DFT results

- reactant adduct in the vapor-phase ligand-exchange step NbBr5 + Al(CH3)2Cl → NbBr4Cl + Al(CH3)2Br, singlet spin state: PBE0-D3(BJ)//ωB97X-D3(BJ) (remark: not checked against measurements) enthalpy minus the summed enthalpies of the isolated reactants, all at 298 K -38.3 kJ mol⁻¹
- intermediate in the gas-phase formation of HfHF3 and AlH2F from HfF4 and AlH3 via ligand exchange, singlet, both breaking and forming bonds present: PW6B95-D3(BJ)//ωB97X-D3(BJ) (remark: not checked against measurements) enthalpy minus the summed enthalpies of the isolated reactants, all at 298 K -111.7 kJ mol⁻¹
- product complex of the gas-phase protolysis Ir(EtCp)(cod) + HI → Ir(cod)I + EtCpH, singlet; EtCpH: 1-ethylcyclopentadiene, cod: 1,5-cyclooctadiene: ωB97M-V//ωB97X-D3(BJ) (remark: not checked against measurements) enthalpy minus the summed enthalpies of the isolated reactants, all at 298 K -53.1 kJ mol⁻¹
- reactant complex of the gas-phase oxidative addition Ir(MeCp) + NH3 → IrH(MeCp)(NH2), spin triplet: PW6B95-D3(BJ)//ωB97X-D3(BJ) (remark: not checked against measurements; strong spin-orbit coupling is left out) enthalpy minus the summed enthalpies of the isolated reactants, all at 298 K -149.0 kJ mol⁻¹